Calculated properties

Formula  Space group  System  Functional  Density of states within about 0.2 eV of the Fermi energy [states/eV per atom]  Spin polarization P close to the Fermi level [%]  Maximum local spin moment [μB]
MoCu2Cl6  #148  +0.75% (0001) biaxial strain  LDA  0.485  99.98  1.641